DFT results

(NH4)2Pb2BiTe3F3 [R3m] was studied in r2SCAN with spin-orbit coupling, where its r2SCAN overall share of conduction-band-edge spins along a single axis equals 50 % and its valley splitting at the valence band maximum (r2SCAN) equals 0.000 meV.

Bi2Sb2C3H6Te5Cl2 [P1] was studied in r2SCAN with spin-orbit coupling, where its r2SCAN overall share of conduction-band-edge spins along a single axis equals 51 % and its valley splitting at the valence band maximum (r2SCAN) equals 0.000 meV.

Within r2SCAN with spin-orbit coupling, Bi2Ti2O7 (bismuth pyrotitanate) [P31] is found to have a r2SCAN overall share of conduction-band-edge spins along a single axis of 45 % and a valley splitting at the valence band maximum (r2SCAN) of 14 meV.